DFT results

compound; case; functional; length of the C–F bond [Å]; r(C–C) [Å]; length of the C–H bond [Å]
gaseous CF3CH2CF3; name: 1,1,1,3,3,3-hexafluoropropane; ωB97X-D3(BJ); 1.346; 1.519; 1.090